Hf8B5C3 (space group I4/mmm) by MS2 (remark: doubtful: it includes the strain energy of another functional's geometry) -> energy of mixing from HfC and HfB in the Fm-3m structure 20.18 meV/atom